Q: What does r2SCAN molecular dynamics give for the recoil ejection of GeH from the surface of Ge(110) with a monolayer of H in on-top sites (one per top-layer Ge) (recoil group: whole GeH, direction: outward normal, Ge-Ge bonds to surface: 3, depth of group's Ge below highest atom: 1.26 Å, cell: 1.36 nm², temperature: 0 K) (remark: not checked against measurements)?
A: The estimated kinetic energy of outward center-of-mass motion of escaped GeH for a recoil of 8.827 eV is 0.14 eV.